Computed values

Within GGA-PBEsol, Ti3Ba2O8 (space group C2/m) is found to have a hole conductivity effective mass (directional harmonic mean) of 1.909 m_0 and a Γ-point frequency of the computational cell's topmost phonon branch of 677.8 1/cm.